AgAlTe2 (I-42d); G0W0 from r²SCAN, before the exciton; calculated G0W0 band gap without excitonic effects: 2.30 eV
aluminum niobate (Pbcn); G0W0 from r²SCAN, before the exciton; calculated G0W0 band gap without excitonic effects: 4.52 eV
Ruddlesden-Popper Ca4Ti3O10; G0W0 from r²SCAN, before the exciton; calculated G0W0 band gap without excitonic effects: 4.38 eV
cadmium telluromolybdate (P-421m); G0W0 from r²SCAN, before the exciton; calculated G0W0 band gap without excitonic effects: 5.05 eV
byströmite (magnesium antimonate); G0W0 from r²SCAN, before the exciton; calculated G0W0 band gap without excitonic effects: 3.87 eV
ferroelectric orthorhombic zirconia; G0W0 from r²SCAN, before the exciton; calculated G0W0 band gap without excitonic effects: 5.82 eV
hafnium oxide (Pca21); G0W0 from r²SCAN, before the exciton; calculated G0W0 band gap without excitonic effects: 6.52 eV
sanbornite (barium disilicate); G0W0 from r²SCAN, before the exciton; calculated G0W0 band gap without excitonic effects: 8.00 eV
La3YO6 (R-3); G0W0 from r²SCAN, before the exciton; calculated G0W0 band gap without excitonic effects: 6.16 eV
TiSnO4 (Cmmm); G0W0 from r²SCAN, before the exciton; calculated G0W0 band gap without excitonic effects: 3.70 eV
CsSmSiS4 (P212121); G0W0 from r²SCAN, before the exciton (remark: 4f levels left out); calculated G0W0 band gap without excitonic effects: 4.76 eV
InNbO4 (P2/c); G0W0 from r²SCAN, before the exciton; calculated G0W0 band gap without excitonic effects: 5.05 eV